## GdFe2GeC(010) surface (Cmcm, orthorhombic)
r2SCAN meta-GGA results
surface formation energy: 1.86 J m-2

## Ti6ZnSb(312) surface (Pm-3, cubic)
DFT (PBEsol) results
surface formation energy: 2.00 J m-2

## MgHf3N4 (Cmmm), (021) surface
r2SCAN meta-GGA results
surface formation energy: 1.59 J m-2

## Cu6FeTiSe8(100) surface (P-42m, tetragonal)
r2SCAN meta-GGA results
surface formation energy: 0.49 J m-2

## CuGeAs2(001) surface (I-42d, tetragonal)
r2SCAN meta-GGA results
surface formation energy: 0.73 J m-2

## La3In4Ge (I4/mcm), (101) surface
r2SCAN+rVV10 results
surface formation energy: 1.05 J m-2

## BiMg2VO6(130) surface (Cmcm, orthorhombic)
r2SCAN meta-GGA results
remark: may be polar
surface formation energy: 1.52 J m-2

## τ4-FeAl3Si2(001) surface (Pbcn, orthorhombic), no spin
r2SCAN meta-GGA results
surface formation energy: 1.43 J m-2

## ordered Sn0.25Ge2.75N4(100) surface (Pm, monoclinic)
r2SCAN meta-GGA results
surface formation energy: 1.64 J m-2

## Ti3SiN2(10-12) surface (P63/mmc, hexagonal)
r2SCAN meta-GGA results
surface formation energy: 2.01 J m-2

## AgAu5Ge(112) surface (P4/mmm, tetragonal)
r2SCAN meta-GGA results
surface formation energy: 0.75 J m-2

## BiCu8Ga7O16 (C2/m), (20-1) surface
r2SCAN meta-GGA results
surface formation energy: 0.57 J m-2

## Nd2Ag2InSn(01-12) surface (P3m1, trigonal)
r2SCAN+rVV10 results
surface formation energy: 1.12 J m-2

## TaMn2 Laves phase(11-20) surface
r2SCAN meta-GGA results
surface formation energy: 2.45 J m-2

## CaLu2O4 (Pnma), (302) surface
r2SCAN meta-GGA results
surface formation energy: 1.28 J m-2

## Ag2Ga (P-62m), (11-21) surface
r2SCAN meta-GGA results
surface formation energy: 0.80 J m-2